Computed values

At the SevenNet-0 (machine-learned potential) level, Co₂ZnMgF₁₀ in C2, No. 5 (remark: without LO-TO splitting) shows a highest Γ-point phonon frequency of 462 cm-1.

At the GGA-PBEsol level, Au2Ag in P63/mmc (on the lattice of Au2In) shows a density of states N(E) averaged over approximately EF ± 0.2 eV of 0.275 states/eV per atom.